Simulation summary

crystal, symmetry, measured, functional, remark, heat of formation [eV atom⁻¹]
B3 C1 Mn1 Pr1, Pbam, -, DFT (PBE), -, -0.26
As2 Cl8 S2 Zn3, C2/m, -, PET-MAD-S 1.6 (machine-learned potential), -, -0.84
WCrN, P4/nmm, -, RPBE, doubtful: it includes the strain energy of another functional's geometry, -0.02
zinc-blende BeS, -, formation enthalpy -56.1 kcal/mol (298 K), PET-OMAD-S (machine-learned potential), -, -1.11